Computed values

| Compound | System | Method | Remark | Result |
|---|---|---|---|---|
| α-cristobalite SiO2(101) with 4.9 single silanols per nm² | etch step (*O)TiF3 + HF(g) → *OH + TiF4(g) (HF breaking the last Ti-O back bond; once the site has reacted with 2 HF; Ti in place of the reacting Si atom; the site also has a dative bond to *OH), 1.63 nm² cell | HSE06-D3(BJ)//r2SCAN+rVV10 with a ωB97M-V cluster correction | r2SCAN+rVV10 missed its lab check on barriers; a higher saddle may lie on the way | activation energy from the adsorbed state 1.03 eV; transition-state energy minus the sum of the isolated reactant energies 0.52 eV; reverse barrier height measured from the adsorbed product state 0.64 eV |
| Cl-passivated Si(001)-(2×1) with −1.5% biaxial in-plane strain | reaction SiCl2(g) + Cl* → SiCl3* (insertion in a surface bond) at a surface Si atom, 2.29 nm² surface cell | ωB97M-V//r2SCAN+rVV10 with a CCSD(T) cluster correction | not checked against measurements | activation energy from the adsorbed state 0.59 eV; ΔE‡ measured from the infinitely separated reactants 0.29 eV; barrier for the reverse reaction 1.81 eV; E$_a$,overall (largest energy increase from any state to a later one) 0.59 eV |
| hydroxylated wurtzite ZnO(0001), with 5.6 bridging OH per nm² | reaction O-H* + ZrCp(NMe2)3 → O-Zr(C5H5)(NMe2)2* + HNMe2 (first ligand exchange), 1.08 nm² cell | r2SCAN+rVV10 | this method missed its lab check on barriers; other bonds change too; the polar slab has an unscreened field | activation energy from the adsorbed state 0.32 eV; ΔE‡ measured from the infinitely separated reactants -2.05 eV; activation energy of the reverse reaction starting from the adsorbed products 0.65 eV; overall activation energy, largest rise from any state to a later one, with desorption included 0.45 eV |
| bare tungsten(110) | reaction Ru(acac)2(CO)2 → Ru(acac)(CO)2* + acac* (Ru(acac)2(CO)2 = bis(acetylacetonato)dicarbonylruthenium), 1.48 nm² supercell | RPBE//r2SCAN+rVV10 | r2SCAN+rVV10 missed its lab check on barriers; crowded by its periodic images; the adsorbed molecule has a nearly broken bond; the saddle covers only part of the step | activation barrier from the adsorbed state 0.04 eV |
| H-covered (0001) surface of the 4H polytype of SiC, with bilayer steps | reaction SiH3(g) + H* → SiH4(g) (abstraction by a radical) at a surface C atom at a step's edge, 2.62 nm² surface cell | rev-vdW-DF2//r2SCAN+rVV10 | r2SCAN+rVV10 missed its lab check on barriers; a barrierless path may exist | activation energy from the adsorbed state 0.60 eV; ΔE‡ measured from the infinitely separated reactants 0.36 eV; activation energy of the reverse reaction starting from the adsorbed products 0.16 eV; overall activation energy, largest rise from any state to a later one, with desorption included 0.66 eV |
| clean Si(001) 2×1 | reaction PH3(g) → PH2* + H* (dissociative adsorption; PH2 goes to the Si atom and H to the As atom) at the two atoms of one dimer (bare Si and bare As), 2.36 nm² surface cell | HSE06-D3(BJ)//r2SCAN+rVV10 | r2SCAN+rVV10 missed its lab check on barriers; a higher saddle may lie on the way; its electronic state is in doubt; the adsorbed state is at another site | activation energy from the adsorbed state 1.45 eV |
| Cu$_2$O(100) with 5.6 bridging OH/nm² (model of native copper oxide) | reaction O-H* + Ru(EtCp)(NC4H4) → O-Ru(NC4H4)* + EtCpH (Ru(EtCp)(NC4H4) = (ethylcyclopentadienyl)(pyrrolyl)ruthenium), 1.43 nm² supercell | rev-vdW-DF2//r2SCAN+rVV10 | r2SCAN+rVV10 missed its lab check on barriers; a lower path may exist | activation barrier from the adsorbed state 2.08 eV; transition-state level, with the zero of energy at the separated reactants 1.11 eV |
| β-Si3N4(0001) with 6.0 NH2 and 6.0 NH per nm² | reaction N-GaEt2* + NH3 → N-GaEt(NH2)* + C2H6 (co-reactant's ligand exchange; following N-H* + GaEt3 → N-GaEt2* + C2H6; the grafted Ga is bonded to one N and one NH2 of the surface), 1.50 nm² cell | rev-vdW-DF2//r2SCAN+rVV10 | r2SCAN+rVV10 missed its lab check on barriers | activation energy from the adsorbed state 1.48 eV; ΔE‡ measured from the infinitely separated reactants 1.07 eV; barrier for the back reaction out of an intermediate 2.32 eV |
| Ge(110), with one H on each top Ge atom | etch step (*Ge)(*GeH)GeF2 + HF(g) → (*Ge)GeF3 + *GeH2 (HF breaking the Ge-Ge chain bond; once the site has reacted with 1 HF), 1.36 nm² cell | r2SCAN+rVV10 | this method missed its lab check on barriers | activation energy from the adsorbed state 1.52 eV; transition-state energy minus the sum of the isolated reactant energies 1.14 eV; reverse activation barrier 1.13 eV |
| hydroxylated m-HfO$_2$($\bar{1}$11) (2.3 terminal OH nm⁻², 2.3 bridging OH nm⁻²) | reaction O-H* + SiMe3(OEt) → O-SiMe3* + EtOH (first ligand exchange), 1.31 nm² surface cell | HSE06-D3(BJ)//r2SCAN+rVV10 | r2SCAN+rVV10 missed its lab check on barriers; a higher saddle may lie on the way; other bonds change too | E$_a$ from an intermediate 0.81 eV; ΔE‡ measured from the infinitely separated reactants -0.69 eV; barrier for the back reaction out of an intermediate 0.79 eV; overall activation energy, largest rise from any state to a later one, with desorption included 1.01 eV |
| bare molybdenum(110) | reaction aniline → NHPh* + H* (by N-H scission), 1.12 nm² supercell | r2SCAN+rVV10 | this method missed its lab check on barriers | activation barrier from the adsorbed state 0.92 eV; transition-state level, with the zero of energy at the separated reactants -2.55 eV |
| H-passivated InN(0001), except at the reaction site | reaction GaH(g) + NH2* → NH(GaH2)* (insertion in a surface bond) at a surface In atom, H-covered to 0.75 monolayer, next to an H-covered In, 1.30 nm² periodic surface cell | rev-vdW-DF2//r2SCAN+rVV10 | not checked against measurements; a lower path may exist; the surface rearranged as it relaxed | activation energy from the adsorbed state 2.53 eV; ΔE‡ measured from the infinitely separated reactants -0.02 eV; barrier for the reverse reaction 1.35 eV |
| a-TiO$_2$ (4.1 OH/nm²) | reaction Ru(tmm)(CO)3 → Ru(tmm)(CO)2* + CO (Ru(tmm)(CO)3 = tricarbonyl(trimethylenemethane)ruthenium), 1.46 nm² supercell | rev-vdW-DF2//r2SCAN+rVV10 | r2SCAN+rVV10 missed its lab check on barriers; a lower path may exist; one patch of a glass that a learned potential made | activation barrier from the adsorbed state 1.73 eV; transition-state level, with the zero of energy at the separated reactants 1.06 eV |
| Ru(0001), with a quarter layer of O in hcp hollows (2×2) | reaction aniline → NHPh* + H* (by N-H scission, with the H going to the surface's O), 1.01 nm² cell | optB88-vdW//r2SCAN+rVV10 | r2SCAN+rVV10 missed its lab check on barriers; the saddle may be that of another motion | activation barrier from the adsorbed state 0.99 eV; transition-state level, with the zero of energy at the separated reactants -0.65 eV |
| hydroxylated α-Al2O3(0001), with 15.3 bridging OH per nm² | reaction O-H* + O-SiH2Cl* → (O)2SiH2* + HCl (later ligand exchange; following O-H* + SiH2Cl2 → O-SiH2Cl* + HCl; the grafted Si is bonded to one O of the surface), 1.37 nm² cell | HSE06-D3(BJ)//r2SCAN+rVV10 | r2SCAN+rVV10 missed its lab check on barriers | energy barrier 0.47 eV; barrier for the back reaction out of an intermediate 0.19 eV; overall activation energy, largest rise from any state to a later one, with desorption included 0.80 eV |
| clean TiN(100) | reaction MoCl5 → MoCl5* (between the inhibitors) at a full inhibitor layer of 1-hexyne (bound by BuCCH → C6H9* + ½ H2; 5.6 per nm²), 1.78 nm² supercell | r2SCAN+rVV10 | not checked against measurements; the adsorbed precursor is ionized, so this holds only at about one per cell; the inhibitors move aside, over an unknown barrier; the top may be a constrained point on the way into the layer | activation barrier from the adsorbed state 0.80 eV |